First-principles data

## clean p(2×2)-reconstructed Ge(100) surface with asymmetric (buckled) dimers after uptake of 7.8 H atoms/nm², reaction 1/2 H2(g) → H(surface), 1.28 nm² supercell
HSE06//r2SCAN+rVV10 results
remark: r2SCAN+rVV10 missed its lab check on metals; a rebuilt layer, which a real surface needn't reach
average reaction energy from zero to this coverage: -0.51 eV
mean differential reaction energy over the coverage step from 6.2 per nm² to this coverage: 0.04 eV

## hydroxylated β-Ga₂O₃(010) (initially 5.8 terminal and 5.8 bridging OH/nm²) with 2.9 OH/nm² replaced by F, reaction OH(surface) + 1/2 F2(g) → F(surface) + 1/2 O2(g) + 1/2 H2(g), 1.37 nm² supercell
HSE06//r2SCAN+rVV10 results
remark: not checked against measurements
average reaction energy from zero to this coverage: -0.73 eV

## initially bare Cu(111), after adsorbing 6.1 N per nm², reaction N(g) → N(surface), 0.66 nm² cell
rev-vdW-DF2//r2SCAN+rVV10 results
remark: r2SCAN+rVV10 missed its lab check; a rebuilt layer, which a real surface needn't reach
average reaction energy from zero to this coverage: -3.96 eV

## rearranged form of fluorinated rutile TiO2(110), with terminal F and bridging F, after replacing 1.7 O per nm² by 2 F each, reaction O(surface) + 2 HF(g) → 2 F(surface) + H2O(g), 1.15 nm² supercell
rev-vdW-DF2//r2SCAN+rVV10 results
remark: not checked against measurements; a rebuilt layer, which a real surface needn't reach; sensitive to the slab's thickness
average reaction energy from zero to this coverage: -0.96 eV
mean differential reaction energy over the coverage step from 0.9 per nm² to this coverage: -0.92 eV

## Si0.5Ge0.5(100)-(2×1), with one H on each dimer atom, after adsorbing 4.9 HCl per nm², reaction HCl(g) → HCl(surface, split or whole), 1.23 nm² cell
HSE06//r2SCAN+rVV10 results
remark: r2SCAN+rVV10 missed its lab check on metals; a rebuilt layer, which a real surface needn't reach; one random arrangement of the alloy
average reaction energy from zero to this coverage: -0.57 eV
mean differential reaction energy over the coverage step from 3.3 per nm² to this coverage: -0.48 eV

## molybdenum (110) surface, bare before adsorption, with 21.5 × 10¹⁴ F atoms/cm² adsorbed, reaction F(g) → F(surface), 0.84 nm² supercell
rev-vdW-DF2//r2SCAN+rVV10 results
remark: r2SCAN+rVV10 missed its lab check; a rebuilt layer, which a real surface needn't reach
average reaction energy from zero to this coverage: -4.75 eV

## AlN(10-10), with one OH on each top Al and one H on each top N, after replacing 1.1 OH per nm² by Cl, reaction OH(surface) + 1/2 Cl2(g) → Cl(surface) + 1/2 O2(g) + 1/2 H2(g), 0.93 nm² supercell
RPBE//r2SCAN+rVV10 results
remark: not checked against measurements; the starting surface has a lower form
average reaction energy from zero to this coverage: 1.34 eV

## H-terminated Si(111) (one H per top Si atom) with 0.9 HCl per nm² adsorbed, reaction HCl(g) → HCl(surface, split or whole), 1.15 nm² supercell
RPA@PBEsol//r2SCAN+rVV10 results
remark: r2SCAN+rVV10 missed its lab check on metals; a rebuilt layer, which a real surface needn't reach
average reaction energy from zero to this coverage: -0.08 eV

## aluminum (100) surface, bare before adsorption, with 25.1 × 10¹⁴ O atoms/cm² adsorbed, reaction H2O(g) → O(surface) + H2(g), 1.27 nm² supercell
RPBE//r2SCAN+rVV10 results
remark: r2SCAN+rVV10 missed its lab check; a rebuilt layer, which a real surface needn't reach
average reaction energy from zero to this coverage: -2.02 eV

## initially bare GaN(10-10), after adsorbing 6.1 HCl per nm², reaction HCl(g) → HCl(surface, split or whole), 0.99 nm² cell
RPA@PBEsol//r2SCAN+rVV10 results
remark: not checked against measurements
average reaction energy from zero to this coverage: -2.84 eV

## rearranged configuration of a-SiO₂ with free surface OH after HF adsorption at 5.5 molecules/nm², reaction HF(g) → HF(surface, split or whole), 1.45 nm² supercell
HSE06//r2SCAN+rVV10 results
remark: not checked against measurements; a rebuilt layer, which a real surface needn't reach; its edge-sharing tetrahedra may be unusually reactive; one patch of a glass that a learned potential made
average reaction energy from zero to this coverage: -1.10 eV
mean differential reaction energy over the coverage step from 4.1 per nm² to this coverage: -0.55 eV

## hydroxylated α-phase Al₂O₃(0001) with 15.3 bridging OH per nm², after replacing 5.1 OH per nm² with Cl, reaction OH(surface) + HCl(g) → Cl(surface) + H2O(g), 1.37 nm² supercell
(RPA+rSE)@PBEsol//r2SCAN+rVV10 results
remark: not checked against measurements; a rebuilt layer, which a real surface needn't reach
average reaction energy from zero to this coverage: 0.42 eV

## m-HfO₂(1̄11), clean before modification, with 10.7 O nm⁻² converted to 2 F each, reaction O(surface) + 2 HF(g) → 2 F(surface) + H2O(g), 1.31 nm² supercell
RPBE//r2SCAN+rVV10 results
remark: not checked against measurements; a rebuilt layer, which a real surface needn't reach
average reaction energy from zero to this coverage: -1.20 eV
mean differential reaction energy over the coverage step from 6.9 per nm² to this coverage: -0.94 eV

## reconstruction of the clean β-phase Si₃N₄ (0001) face, with 2.0 N removed per nm² and 3 Cl put in place of each, reaction N(surface) + 3/2 Cl2(g) → 3 Cl(surface) + 1/2 N2(g), 1.50 nm² supercell
RPBE//r2SCAN+rVV10 results
remark: not checked against measurements; a rebuilt layer, which a real surface needn't reach; its edge-sharing tetrahedra may be unusually reactive
average reaction energy from zero to this coverage: -8.09 eV

## hydroxylated wurtzite-structure ZnO(0001) with 5.6 bridging OH per nm², following replacement of 5.5 OH per nm² with Br, reaction OH(surface) + HBr(g) → Br(surface) + H2O(g), 1.08 nm² supercell
RPBE//r2SCAN+rVV10 results
remark: not checked against measurements; the polar slab has an unscreened field
average reaction energy from zero to this coverage: -1.03 eV
mean differential reaction energy over the coverage step from 3.7 per nm² to this coverage: -0.73 eV

## tungsten (110) surface, bare before adsorption, with 3.5 × 10¹⁴ Cl atoms/cm² adsorbed, reaction Cl(g) → Cl(surface), 0.85 nm² supercell
rev-vdW-DF2//r2SCAN+rVV10 results
remark: r2SCAN+rVV10 missed its lab check
average reaction energy from zero to this coverage: -4.25 eV

## monolayer MoS2, after adsorbing 8.6 O per nm², reaction 1/2 O2(g) → O(surface), 1.40 nm² cell
r2SCAN+rVV10 results
remark: not checked against measurements; a rebuilt layer, which a real surface needn't reach
average reaction energy from zero to this coverage: -1.20 eV
mean differential reaction energy over the coverage step from 5.7 per nm² to this coverage: -1.53 eV

## initially clean GaAs(110) after adsorption of 13.3 Cl atoms per nm², reaction HCl(g) → Cl(surface) + 1/2 H2(g), 1.35 nm² supercell
HSE06//r2SCAN+rVV10 results
remark: r2SCAN+rVV10 missed its lab check on metals; a rebuilt layer, which a real surface needn't reach
average reaction energy from zero to this coverage: -0.39 eV

## ruthenium (0001) surface, bare before adsorption, with 15.9 × 10¹⁴ Cl atoms/cm² adsorbed, reaction Cl(g) → Cl(surface), 0.76 nm² supercell
RPBE//r2SCAN+rVV10 results
remark: r2SCAN+rVV10 missed its lab check; a rebuilt layer, which a real surface needn't reach
average reaction energy from zero to this coverage: -2.17 eV

## initially clean TiN(100) after adsorption of 11.2 H atoms per nm², reaction 1/2 H2(g) → H(surface), 0.71 nm² supercell
RPBE//r2SCAN+rVV10 results
remark: not checked against measurements; a rebuilt layer, which a real surface needn't reach
average reaction energy from zero to this coverage: 0.13 eV
mean differential reaction energy over the coverage step from 8.4 per nm² to this coverage: 0.17 eV

## initially clean RuAl(110) after adsorption of 1.0 Cl atoms per nm², reaction 1/2 Cl2(g) → Cl(surface), 1.00 nm² supercell
rev-vdW-DF2//r2SCAN+rVV10 results
remark: r2SCAN+rVV10 missed its lab check; r2SCAN+rVV10's magnetism here may be an artefact
average reaction energy from zero to this coverage: -2.27 eV

## initially bare bixbyite In₂O₃(111) surface after replacement of 1.7 O/nm² with Br (2 Br per O replaced), reaction O(surface) + 2 HBr(g) → 2 Br(surface) + H2O(g), 1.78 nm² supercell
HSE06//r2SCAN+rVV10 results
remark: not checked against measurements
average reaction energy from zero to this coverage: -3.04 eV
mean differential reaction energy over the coverage step from 0.6 per nm² to this coverage: -2.91 eV

## reconstruction of the F-bearing fluorinated (1̄11) facet of m-ZrO₂, with 4.5 O removed per nm² and 2 F put in place of each, reaction O(surface) + 2 HF(g) → 2 F(surface) + H2O(g), 1.33 nm² supercell
r2SCAN+rVV10 results
remark: not checked against measurements; a rebuilt layer, which a real surface needn't reach
average reaction energy from zero to this coverage: -1.33 eV
mean differential reaction energy over the coverage step from 3.0 per nm² to this coverage: -1.27 eV